According to r2SCAN, calcium bismuth titanate (CaBi₄Ti₄O₁₅) (No. 36) has a hole effective mass along the b axis of 4.2 m0 and a hole effective mass along c of 6.4 m0.